First-principles data

Formula, Space group, Case, Method, Remark, Result
Nb2TaCN2, "P-6m2, no. 187", "ε_biaxial = +1.5%, strain plane (0001) in the ordered-cell basis", optB88-vdW, -, "near-Fermi-level density of states (DOS, window half-width ≈ 0.4 eV) 0.398 states/eV per atom"
NiVSi, "P-62m, no. 189", "Sb_Si (next to 6 Ni and 3 V), doped with 11.1% antimony", PBE, not the ground state, "near-Fermi-level density of states (DOS, window half-width ≈ 0.4 eV) 0.947 states/eV per atom; DOS spin polarization near EF 15.10 %; net spin magnetisation per cell 6.636 μB; max. atomic spin moment ms 0.896 μB"
AuIn, Pm, -, PBEsol, -, "near-Fermi-level density of states (DOS, window half-width ≈ 0.4 eV) 0.327 states/eV per atom"
NbTa2N3, "P-6, no. 174", -, PBEsol, doubtful, "near-Fermi-level density of states (DOS, window half-width ≈ 0.4 eV) 0.120 states/eV per atom"
Al2In, "P-3m1, no. 164", -, LDA, -, "near-Fermi-level density of states (DOS, window half-width ≈ 0.4 eV) 0.427 states/eV per atom"
tungsten mononitride (10-10) surface, "P6_3mc, no. 186", 5.0 Å thick film, r2SCAN+SOC, doubtful, "near-Fermi-level density of states (DOS, window half-width ≈ 0.4 eV) 0.741 states/eV per atom"
GaIn6Sb, "P-6m2, no. 187", -, r2SCAN, -, "near-Fermi-level density of states (DOS, window half-width ≈ 0.4 eV) 0.478 states/eV per atom"
MoTaN2, "P-6, no. 174", -, r2SCAN, "doubtful: the average over energy may be far from the value at the Fermi level itself, and can even change the other way", "near-Fermi-level density of states (DOS, window half-width ≈ 0.4 eV) 0.440 states/eV per atom"
Be4NiSi, F-43m, "Ge substituting for Si, 1 in 8", PBEsol, doubtful, "near-Fermi-level density of states (DOS, window half-width ≈ 0.4 eV) 0.242 states/eV per atom"
Ba3K, "P6_3/mmc, no. 194", -, RPBE, -, "near-Fermi-level density of states (DOS, window half-width ≈ 0.4 eV) 1.125 states/eV per atom"
yttrium tetraboride, "P4/mbm, no. 127", "C_B (site 2 of 3), 1/32 substitution", LDA, -, "near-Fermi-level density of states (DOS, window half-width ≈ 0.4 eV) 0.114 states/eV per atom"
Ge2Si3C3Sn2, P3m1, -, PBEsol, -, "near-Fermi-level density of states (DOS, window half-width ≈ 0.4 eV) 0.094 states/eV per atom"